Computed values

MgZr2Pt2 (P4/mbm)
functional: r2SCAN meta-GGA
unit cell dimension a: 7.574 Å
cell length c: 3.385 Å

Ni2SnSb, (010)-oriented slab, thickness ≈ 10 Å, indices referred to the ordered cell
functional: GGA-PBEsol
unit cell dimension a: 5.016 Å
unit-cell edge length b: 7.884 Å
nearest-neighbor distance averaged over all atoms: 2.523 Å
thickness between the outermost atoms: 8.856 Å

GeBiSbTe4 (P2)
functional: r2SCAN meta-GGA
unit cell dimension a: 7.382 Å
unit-cell edge length b: 9.228 Å
cell length c: 7.400 Å

MoCoNi2 (I4/mmm)
functional: r2SCAN meta-GGA
unit cell dimension a: 3.495 Å
cell length c: 7.491 Å
calculated density: 9.879 g/cm3
nearest-neighbor distance averaged over all atoms: 2.472 Å
closest atom–atom distance: 2.472 Å